First-principles data

| Compound | Space group | Functional | Remark | Enthalpy of mixing ΔH_mix from the P1 end members ZnIn2S2Se2 and ZnIn2S2Te2 [meV/atom] |
|---|---|---|---|---|
| ZnIn2S2TeSe | P1, #1 | DFT (LDA) | doubtful: it includes the strain energy of another functional's geometry | 2.829 |